Task: estimate the DFT (PBE) result for a (11$\bar{2}$0)-oriented surface of HfAl intermetallic in P$\bar{6}$m2, no. 187 (7.7 Å thick film) (remark: doubtful).
Answer: mean density of states in a window of roughly ±0.2 eV centred on E$_F$ 0.622 states/eV per atom

Task: estimate the PBE+D3(BJ) result for Mg2SnZn3S3Se3 in P31m.
Answer: hole effective mass (harmonic mean over directions) 1.196 mₑ

Q: What does SevenNet-0+D3(BJ) (machine-learned potential) give for the (010) surface of Ti2SO in Imm2 (9.2 Å film)?
A: The surface formation energy is 1.93 J m⁻².

Q: What does r2SCAN meta-GGA give for the point defect $\mathrm{Bi_{Te}}$ (next to 6 Ge) in As$_2$Ge$_2$Te$_5$ in P$\bar{3}$m1, no. 164 (1-in-20 replacement)?
A: The calculated energy of the lowest unoccupied state relative to the highest occupied state is 0.000 eV.